Computed values

* ε-Fe2N in P-31m, C substituting for N (site 1 of 2), 1 in 9: r²SCAN a 4.941 angstrom, unit-cell parameter c 4.402 angstrom, mean dopant-site bond length (CN = 6) 1.971 angstrom, relative change in mean atomic volume -1.090 %
* Rb4IrO4 in I4/m, (100) surface, 16.3 Å film: r²SCAN (remark: not the ground state) maximum local spin moment 1.360 μB